{"compound": "the aqueous oxidation of the Si-Si bond of SiH2(OH)-SiH2OH (a cluster model of silicon) by H2O2", "system": "3 further explicit waters, etchant at 1 mol/L, multistep oxidation", "method": "r2SCAN-D4/SMD//B3LYP-D4", "remark": "this method missed its lab check", "Gibbs energy of the reactant complex relative to the separated reactants (25 °C) [kJ/mol]": 8.2, "Gibbs energy of the first intermediate relative to the separated reactants (adduct, 25 °C) [kJ/mol]": 67.5, "Gibbs energy of the second intermediate relative to the separated reactants (adduct, 25 °C) [kJ/mol]": 29.1, "Gibbs energy of the third transition state relative to the separated reactants (2 Si-O bonds form, Si-Si breaks, O-O breaks and 2 H transfers, 25 °C) [kJ/mol]": 41.7, "Gibbs energy of the product complex relative to the separated reactants (25 °C) [kJ/mol]": -559.9}